compound & symmetry & method & ν$_{VRH}$ & polycrystalline P-wave velocity [km/s] & transverse wave speed c$_T$ in a polycrystalline solid [km/s] & Debye temperature from elastic constants [K] \\
\hline
half-Heusler ScPtSb & F$\bar{4}$3m, no. 216 & DFT (PBE) & 0.294 & 4.480 & 2.420 & 288.1 \\